DFT results

Within SCAN, Mg$_6$SSe$_5$(010) in C2/m, no. 12 (11.5 Å slab) is found to have a theoretical minimum direct energy gap of 1.787 eV.

Sr$_2$MgSb$_2$ in Cmc2$_1$, no. 36 was studied in HSE06, where its theoretical minimum direct energy gap equals 1.671 eV and its m$_h$* (harmonic average over directions) equals 0.433 m_e.

Within PBEsol, Y$_3$ScC$_2$Se$_2$(11-20) in P3m1, no. 156 (9.1 Å slab) is found to have a theoretical minimum direct energy gap of 0.262 eV.

Measurements on bulk MgF2 (P42/mnm) find a band gap of 12.2 eV. alpha-PbO2-type magnesium fluoride(010) (8.3 Å slab) was studied in GW (G0W0 from PBEsol) (remark: doubtful), where its theoretical minimum direct energy gap equals 11.29 eV.

cadmium diarsenide(001) in P2$_1$/c, no. 14 (8.2 Å slab) was studied in PBEsol (remark: doubtful: the cells may differ in a second way, such as a distortion that only some of them made, so their differences needn't come from the stated change), where its theoretical minimum direct energy gap equals 0.435 eV.

Within WC, the (11-20) surface of Ga2Al2BAs5 in R3m (7.8 Å film) is found to have a theoretical minimum direct energy gap of 1.141 eV.

Within HSE06, Li$_2$Ba$_2$PSb(11-20) in P-6m2, no. 187 (7.0 Å slab) is found to have a theoretical minimum direct energy gap of 1.012 eV.

Sr$_4$SbTe$_2$Cl(100) in I4/mmm, no. 139 (6.5 Å slab) was studied in r2SCAN, where its theoretical minimum direct energy gap equals 1.751 eV.

TiSi$_3$C$_4$ in Cm, no. 8 was studied in HSE06, where its theoretical minimum direct energy gap equals 3.034 eV.

Within HSE06, K$_5$AuI$_4$ in I4/mmm, no. 139 is found to have a theoretical minimum direct energy gap of 3.616 eV and a m$_h$* (harmonic average over directions) of 4.569 m_e.

Within HSE06, the (11-20) surface of CdAl4As4Se in R3m (6.1 Å film) is found to have a theoretical minimum direct energy gap of 1.138 eV.

Within HSE06, Cu2CdGeSSe3 in Cm, no. 8 is found to have a theoretical minimum direct energy gap of 1.072 eV.

A sheet of BiSb3S2Te4 in Pm (1 layer) was studied in HSE06+D3, where its theoretical minimum direct energy gap equals 1.490 eV.

Within sX-LDA, HfNH(110) in F-43m, no. 216 (7.0 Å slab) is found to have a theoretical minimum direct energy gap of 2.317 eV.

BaSe$_2$S(100) in P-42$_1$m, no. 113 (14.1 Å slab) was studied in r2SCAN, where its theoretical minimum direct energy gap equals 1.293 eV.

Within HISS, SnGeSeTe(010) in R3m, no. 160 (10.4 Å slab) is found to have a theoretical minimum direct energy gap of 0.916 eV.